Computed values

formula	symmetry	system	functional	remark	result
diamond cubic Si	Fd-3m	Ag_Si, charge -2, spin 1/2, about C1 symmetry, nucleus: Si with 3 Si at 2.32 to 2.36 Å and 1 Ag at 2.44 Å, with the most spin	PBEsol on HSE06 geometries	-	net spin on the atom (in its Voronoi cell) 0.174 electrons
monoclinic HfO2	-	Ru_i, charge +3, spin 1/2, about Ci symmetry, nucleus: Ru with 6 O at 1.98 to 2.18 Å and 2 Hf at 2.58 Å, part of the defect and with the most spin	PBEsol on HSE06 geometries	-	net spin on the atom (in its Voronoi cell) 0.701 electrons
4H-SiC	-	Va_C–Va_C, 4H polytype, charge -1, spin 1/2, on the quasi-cubic site of C and the quasi-cubic site of C, about C1 symmetry, nucleus: Si with 3 C at 1.88 to 1.89 Å, with the most spin	HSE06	-	net spin on the atom (in its Voronoi cell) 0.373 electrons; net s spin on the atom (in its PAW sphere) 0.047 electrons; net p spin on the atom (in its PAW sphere) 0.138 electrons; net d spin on the atom (in its PAW sphere) 0.001 electrons
alpha-quartz SiO2	-	Zr_Si–H_i, charge 0, spin 1/2, about C1 symmetry, nucleus: Zr with 4 O at 1.93 to 2.19 Å, part of the defect and with the most spin	HSE06	this charge is never the stable one	net spin on the atom (in its Voronoi cell) 0.588 electrons; net s spin on the atom (in its PAW sphere) 0.083 electrons; net p spin on the atom (in its PAW sphere) 0.002 electrons; net d spin on the atom (in its PAW sphere) 0.339 electrons; net f spin on the atom (in its PAW sphere) 0.001 electrons
hafnon (HfSiO4)	-	Va_O, charge -1, spin 1/2, about Cs symmetry, nucleus: Hf with 7 O at 2.14 to 2.76 Å, with the most spin	DD-PBE0 on HSE06 geometries	this charge is never the stable one	net spin on the atom (in its Voronoi cell) 0.392 electrons
β-Si3N4	-	Si_N–Va_N, charge +1, spin 1/2, on the N site with 3 Si at a mean 1.73 Å and the N site with 3 Si at a mean 1.74 Å, about C1 symmetry, nucleus: Si with 4 N at 1.72 to 1.73 Å, 2.9 Å from the atom with the most spin	r²SCAN on HSE06 geometries	-	net spin on the atom (in its Voronoi cell) 0.011 electrons
zinc-blende SiGe	-	C_i, an ordered alloy, charge -1, spin 1/2, about Cs symmetry, nucleus: Ge with 4 Si at 2.42 to 2.51 Å, 3.45 Å from the atom with the most spin	HSE06	-	net spin on the atom (in its Voronoi cell) 0.033 electrons; net s spin on the atom (in its PAW sphere) 0.009 electrons; net p spin on the atom (in its PAW sphere) -0.004 electrons; net d spin on the atom (in its PAW sphere) 0.005 electrons
tetragonal rutile SnO2	-	Va_Sn, charge -3, spin 1/2, about C1 symmetry, nucleus: Sn with 6 O at 1.96 to 2.11 Å, 3.84 Å from the atom with the most spin	PBEsol on HSE06 geometries	-	net spin on the atom (in its Voronoi cell) -0.001 electrons